DFT-r2SCAN predicts that AgCu2SbS4 (I-42m, #121) has an E_f of -0.26 eV/atom.
DFT-r2SCAN predicts that CdZrF6 (Fm-3m) has an E_f of -3.44 eV/atom.
DFT-r2SCAN gives half-Heusler MnPtSn an E_f of -0.55 eV/atom.
r²SCAN+rVV10 gives Ga2GeO5 (Pnnm, #58) an E_f of -2.02 eV/atom.
DFT-r2SCAN gives La2Pt8B (lanthanum platinum boride) (Amm2, #38) an E_f of -0.91 eV/atom.
DFT-r2SCAN predicts that the Sc-Ag compound ScAg2 (I4/mmm, #139) has an E_f of -0.29 eV/atom.
r²SCAN+rVV10 gives Hg3Bi4Sb2 (P-1) an E_f of 0.05 eV/atom.
DFT-r2SCAN predicts that AlSi6P (R3m) has an E_f of -0.01 eV/atom.